Calculated properties

crystal; symmetry; method; lowest optical phonon at the zone centre (negative if imaginary) [cm⁻¹]
BaPt2Al2; I4/mmm; PBEsol; 92.92
MnCo4Ni4; I4/mmm; MEAM (force field); 179.1